DFT results

1. tetragonal niobium tetratelluride (NbTe4) in P4/mcc: PBE lowest optical-branch frequency at the BZ center (negative for an imaginary mode) 64.39 cm-1
2. hexagonal silica (SiO2) in P6322, at 6 GPa: MACE-MPA-0 (machine-learned potential) lowest optical-branch frequency at the BZ center (negative for an imaginary mode) -71.36 cm-1